DFT results

We ran HSE06 on r2SCAN geometries on a Ga atom (neighbours O at 1.82, 1.84, 1.85 and 1.88 Å; nearest metal In at 3.05 Å; 4.75 Å from the defect) at an O vacancy (charge +1; the missing O was bonded to 2 In and 2 Ga; nearest metals Ga at 1.8 Å, In at 2.5 Å, Ga at 2.6 Å, In at 2.8 Å and Ga at 3.4 Å) in amorphous ternary oxide containing indium and gallium in a mole ratio of 2 to 1 (remark: a learned potential made the glass; it may ionize in a larger cell; this form is never the stable one in HSE06) and found that its s-orbital spin population in the atom's PAW sphere is 0.005 electrons, its p component of the local spin magnetization in the PAW sphere is 0.004 electrons and its d-projected spin population within the atomic PAW sphere is 0.001 electrons. We ran binary-encounter-Bethe (BEB) theory on Hartree-Fock orbitals with an ωB97M-V threshold on gaseous InCl2(NEtMe) (name: dichloro(ethylmethylamido)indium) (remark: not checked against measurements) and found that its total EI cross section (10 eV) is 0.263 Å², its total EI cross section (12 eV) is 0.599 Å², its total EI cross section (15 eV) is 2.44 Å², its total EI cross section (20 eV) is 6.80 Å², its total EI cross section (30 eV) is 13.0 Å² and its total EI cross section (50 eV) is 18.4 Å². When the gas-phase dissociation HfEt(NMe2)3⁺ (rearranged) → HfEt(NMe2)2⁺ (rearranged) + NMe2 is calculated with ωB97M-V//ωB97X-D3(BJ) (remark: not checked against measurements), the dissociation energy (T = 0 K) is 2.39 eV. When the recoil ejection of F from the surface of initially clean Si(100)-p(2×2) (asymmetric dimers) with 5.1 F/nm² added (kick along the outward normal to the F atom, which has 1 F-Si bond to the surface and is outermost, 1.18 nm² cell at 0 K, one trajectory after a recoil of 6.887 eV) is calculated with r2SCAN molecular dynamics, the sphere-integrated magnetic moment on the F after 6.74 fs is 0.00 Bohr magnetons, the sphere-integrated magnetic moment on the F after 14.88 fs is 0.00 Bohr magnetons, the sphere-integrated magnetic moment on the F after 25.3 fs is 0.34 Bohr magnetons, the sphere-integrated magnetic moment on the F after 36.26 fs is 0.49 Bohr magnetons and the sphere-integrated magnetic moment on the F after 52.2 fs is 0.54 Bohr magnetons. We ran LAK on r2SCAN geometries on an O atom (bonded to 3 In and 1 Zn at 1.92 to 2.27 Å) in amorphous mixed oxide of indium, gallium and zinc in the atomic proportions 5:1:3 (defect-free, quenched sample 1) (remark: such values missed their lab check; a learned potential made the glass; the sign means little, as η is near 1) and found that its C_Q (e²qQ/h) of ¹⁷O is -1.33 MHz. We ran r2SCAN on a (210) slab of MgO (Fm-3m) (15.9 Å slab, cut between atomic planes 0.94 Å apart, with Mg and O outermost on both sides, reconstructed in a cell of 4.20 × 9.38 Å, for the Mg atom 0.95 Å below the outermost atom) and found that its QTAIM atomic charge is 1.67 e and its shortest Mg-O interatomic distance is 2.02 Å. When a C atom (bonded to 4 Si at 1.85 to 1.97 Å; 3.7 Å from the defect's centre; 3.9 Å into the 4H-SiC from the interface at the Si face (0001) of 4H-SiC) at interstitial H (charge -1; 2.5 Å into the 4H-SiC from the interface at the Si face (0001) of 4H-SiC) in a stack of nitrided SiO2 on the polar faces of 4H-SiC is calculated with HSE06 ΔSCF (remark: atoms' shifts narrowly missed their lab check; one small model of the interface), the C 1s CLS vs. the mean BE inside defect-free 4H-SiC is -0.83 eV. We ran r2SCAN on Ag at the Σ11 (113)[1-10] symmetric tilt grain boundary in fcc Cu (substituting for Cu, 3.14 solute atoms per nm²) and found that its d_min(Ag-Cu) is 2.58 Å, its Ag solute Bader net charge is -0.15 e and its change in grain boundary normal expansion with respect to the clean boundary is 0.12 Å. We ran r2SCAN on As in place of Si at the WSi2(110) (tetragonal) / TaN(0001) (WC-type, Ta-terminated) coincidence interface (most stable site, one solute atom per 0.71 nm², matched at 4:9 surface cells, rotated by 0.2°, TaN strained by 3.1% and 2.3%) (remark: an idealized interface, with no sites tried inside the TaN) and found that its nearest Ta neighbor distance of the As solute is 2.52 Å, its nearest W neighbor distance of the As solute is 2.54 Å, its nearest Si neighbor distance of the As solute is 2.59 Å, its Bader partial charge of the As impurity atom is -0.73 e and its As solute Voronoi volume is 14.2 Å3. We ran r2SCAN+rVV10//rev-vdW-DF2 on Co(CO)2_ads on cobalt (0001) (remark: the same calculation in rev-vdW-DF2 missed its lab check) and found that its formation energy taking Co(s), CH4(g), H2O(g) and H2(g) as the reference states is 3.61 eV. We ran HSE06 on O vacancy decorated with 2 F atoms near the amorphous Al2O3/amorphous InGaZnO4 interface (5.1 Å into the amorphous Al2O3 from interface 2) (remark: one site in one model; not checked against measurements) and found that its energy released on binding 2 free F atoms at constant charge 0 is 10.79 eV. When a P substitutional on N in β-Si3N4 (on the N site with 3 Si neighbours at a mean 1.74 Å, net spin 0 μB at charge 0 and 1 μB at charge -1) is calculated with HSE06 (remark: one charge is never the lowest (negative U); such values missed their lab check), the energy released on relaxing charge state 0 from the equilibrium geometry of charge state -1 to its own is 1.88 eV, the dimensionless Huang–Rhys coupling constant S for the defect relaxing in charge state 0 from its charge -1 geometry is 35, the ħΩ (charge 0, 0/-1 configuration coordinate) is 51 meV, the ħΩ (charge -1, 0/-1 configuration coordinate) is 50 meV and the photoluminescence linewidth at 0 K for recombination of a valence-band hole with the defect in charge state -1 is 0.79 eV. We ran transition-state theory on HSE06-D3(BJ)//r2SCAN+rVV10 on bis(cyclopentadienyl)cobalt adsorbed on a full inhibitor layer of acetic acid (bound by AcOH + OH* → C2H3O2* + H2O; 3.4 per nm²), less one molecule per cell, on a-SiO2 with a surface OH coverage of 4.1 per nm² (1.45 nm² cell, gas at 10 Pa) (remark: not checked against measurements; one patch of a glass that a learned potential made; the slab has a lower form; with estimated vibrations) and found that its log10 of the fractional coverage of physisorbed or chemisorbed intact molecules in equilibrium with the gas at 250 °C, not counting reactions is -6.5. When bis(tert-butylimido)bis(dimethylamido)molybdenum adsorbed on a full inhibitor layer of pyridine (bound by pyridine → C5H4N* + ½ H2; 4.7 per nm²) on clean W(110) surface (1.48 nm² cell) is calculated with r2SCAN+rVV10, the shortest H(molecule)–H(inhibitor) distance is 2.03 Å, the height of the precursor Mo atom above the topmost heavy atom of the undisturbed layer is 4.0 Å and the net Bader charge of the adsorbed molecule is 0.00 e. When the reaction [C6H6N]* + Ru(tmm)(CO)3 → [C6H6N]Ru(tmm)(CO)2* + CO (Ru(tmm)(CO)3 = tricarbonyl(trimethylenemethane)ruthenium) at a full inhibitor layer of aniline (bound by aniline + OH* → C6H6N* + H2O; 4.5 per nm²), less one molecule per cell, on amorphous Al2O3 with 7.2 OH per nm² (1.11 nm² cell, gas at 10 Pa) is calculated with transition-state theory on r2SCAN+rVV10 (remark: not checked against measurements; an unconfirmed saddle; one patch of a glass that a learned potential made; the slab has a lower form; with estimated vibrations), the Arrhenius activation energy of the surface reaction starting from the adsorbed state at 250 °C is 1.71 eV, the log₁₀ of the Arrhenius prefactor for the surface reaction starting from the adsorbed state, in s⁻¹, at 250 °C is 12.0, the log10 of the rate constant from the adsorbed state in s⁻¹ at 250 °C is -4.5, the log10(k_−1/s⁻¹) for the reverse step at 250 °C is 9.4 and the base-10 logarithm of the reactive sticking coefficient, 250 °C is -18.1. We ran r2SCAN+rVV10 on a 4-atom Ni cluster on Ta(110) (lowest flat-lying form) and found that its minimum Ni–Ni distance within the cluster is 2.64 Å, its d_min to surface Ta is 2.41 Å, its total Bader charge of the cluster is -2.35 e, its net Hirshfeld spin moment of the cluster is 0.0 Bohr magnetons and its cluster–support adhesion energy, E_adh (gas-phase cluster fixed in the adsorbed geometry as reference, positive for binding) is 15.65 eV.